r²SCAN+rVV10 gives PtGeO4 [C2/m, No. 12] (600 K) a cubic force at classical thermal amplitudes (% of harmonic) of 16, a percentage contribution of four-phonon processes to the scattering of heat-carrying phonons of 6 and a wave-like tunneling share of κL in percent of 1.
r²SCAN+rVV10 gives Bi2Sb2S3 [R-3m, No. 166] (300 K) a cubic force at classical thermal amplitudes (% of harmonic) of 20, a percentage contribution of four-phonon processes to the scattering of heat-carrying phonons of 14 and a wave-like tunneling share of κL in percent of 8.
r2SCAN predicts that YSi3 [I4/mmm, No. 139] (300 K) has a cubic force at classical thermal amplitudes (% of harmonic) of 21, a percentage contribution of four-phonon processes to the scattering of heat-carrying phonons of 7 and a wave-like tunneling share of κL in percent of 8.
r²SCAN+rVV10 predicts that Sn2Cs2O3 [Pnma, No. 62] (300 K) has a cubic force at classical thermal amplitudes (% of harmonic) of 21, a percentage contribution of four-phonon processes to the scattering of heat-carrying phonons of 9 and a wave-like tunneling share of κL in percent of 13.
r²SCAN+U gives CrCaB3O7 [Cmme, No. 67] (600 K) a cubic force at classical thermal amplitudes (% of harmonic) of 15, a percentage contribution of four-phonon processes to the scattering of heat-carrying phonons of 19 and a wave-like tunneling share of κL in percent of 19.
r2SCAN gives InAl2N3 [Cmc21] (at 600 K) a cubic force at classical thermal amplitudes (% of harmonic) of 19, a percentage contribution of four-phonon processes to the scattering of heat-carrying phonons of 5 and a wave-like tunneling share of κL in percent of 1.
r2SCAN gives HgNa2O2 [I4/mmm, No. 139] (300 K) a cubic force at classical thermal amplitudes (% of harmonic) of 20, a percentage contribution of four-phonon processes to the scattering of heat-carrying phonons of 14 and a wave-like tunneling share of κL in percent of 3.
r2SCAN gives Zr2S [Pnnm] (at 300 K) a cubic force at classical thermal amplitudes (% of harmonic) of 14, a percentage contribution of four-phonon processes to the scattering of heat-carrying phonons of 2 and a wave-like tunneling share of κL in percent of 4.
r2SCAN predicts that Ga2InF9 [P321, No. 150] (300 K) has a cubic force at classical thermal amplitudes (% of harmonic) of 19, a percentage contribution of four-phonon processes to the scattering of heat-carrying phonons of 11 and a wave-like tunneling share of κL in percent of 11.
r2SCAN predicts that MnCN2 [R-3m, No. 166] (300 K) has a cubic force at classical thermal amplitudes (% of harmonic) of 16, a percentage contribution of four-phonon processes to the scattering of heat-carrying phonons of 21 and a wave-like tunneling share of κL in percent of 4.
r2SCAN gives ordered ZnTe0.5S0.5 [Cm, No. 8] (300 K) a cubic force at classical thermal amplitudes (% of harmonic) of 21, a percentage contribution of four-phonon processes to the scattering of heat-carrying phonons of 15 and a wave-like tunneling share of κL in percent of 1.
r²SCAN+rVV10 gives PtMn3S8 [R-3m, No. 166] (300 K) a cubic force at classical thermal amplitudes (% of harmonic) of 17, a percentage contribution of four-phonon processes to the scattering of heat-carrying phonons of 6 and a wave-like tunneling share of κL in percent of 1.
r²SCAN+rVV10 predicts that kesterite-type ZnCu2GeTe4 (300 K) has a cubic force at classical thermal amplitudes (% of harmonic) of 21, a percentage contribution of four-phonon processes to the scattering of heat-carrying phonons of 16 and a wave-like tunneling share of κL in percent of 1.
r2SCAN gives BeZn3S4 [I-42m, No. 121] (600 K) a cubic force at classical thermal amplitudes (% of harmonic) of 26, a percentage contribution of four-phonon processes to the scattering of heat-carrying phonons of 18 and a wave-like tunneling share of κL in percent of 2.
r2SCAN gives Hf3Mn2S8 [C2/m, No. 12] (600 K) a cubic force at classical thermal amplitudes (% of harmonic) of 26, a percentage contribution of four-phonon processes to the scattering of heat-carrying phonons of 12 and a wave-like tunneling share of κL in percent of 16.
r2SCAN gives AgCe3GeS7 [P63, No. 173] (600 K) a cubic force at classical thermal amplitudes (% of harmonic) of 26, a percentage contribution of four-phonon processes to the scattering of heat-carrying phonons of 13 and a wave-like tunneling share of κL in percent of 24.